DFT results

At the rev-vdW-DF2 level, realgar (AsS) (P21/c) (+1.8% shear strain between [010] and [001]) shows a directionally averaged hole effective mass (harmonic mean) of 1.187 m0, an energy relative to the unstrained structure of 0.383 meV per atom and a σ_shear of 0.256 GPa.